Pt(MeCp)Me3 adsorbed on Ru(0001), with a full layer of H in fcc hollows (coverage 0.99 per nm², intact) was studied in r²SCAN+rVV10, where its shortest nonbonded distance from adsorbate H to surface Ru equals 2.93 Å and its largest change in Pt-C bond length on adsorption equals 0.015 Å.